First-principles data

| Compound | Case | Functional | Result |
|---|---|---|---|
| prereaction complex for gas-phase formation of Al(PH₂)Cl₂ and HCl from AlCl₃ and PH₃ by protonolysis | singlet | ωB97X-D3(BJ) | H-Cl distance (bond that the reaction forms) 3.89 Å; H-Cl Mayer bond order (bond that the reaction forms) 0.00 |
| prereaction complex for gas-phase formation of Hf(OH)₃Cl and HCl from Hf(OH)₂Cl₂ and H₂O by protonolysis | singlet | ωB97X-D3(BJ) | H-Cl distance (bond that the reaction forms) 2.62 Å; H-Cl Mayer bond order (bond that the reaction forms) 0.03 |
| TS of the silylation CoCl₂(g) + SiHCl₃(g) → Co(SiCl₃)Cl(g) + HCl(g) | quartet path | ωB97X-D3(BJ) | H-Cl distance (forming bond) 1.40 Å; H-Cl Mayer bond order (forming bond) 0.65 |
| gas-phase protonolysis TS for SnH₃Cl + H₂ → SnH₄ + HCl | singlet path | ωB97X-D3(BJ) | H-Cl distance (forming bond) 1.69 Å; H-Cl Mayer bond order (forming bond) 0.33 |
| gas-phase protonolysis TS for WCl₅ + PH₃ → W(PH₂)Cl₄ + HCl | doublet path | ωB97X-D3(BJ) | H-Cl distance (forming bond) 1.46 Å; H-Cl Mayer bond order (forming bond) 0.58 |
| gas-phase protonolysis TS for WO₂Cl₂ + CH₃CH₂OH → WO₂(CH₃CH₂O)Cl + HCl | singlet path | ωB97X-D3(BJ) | H-Cl distance (forming bond) 1.45 Å; H-Cl Mayer bond order (forming bond) 0.65 |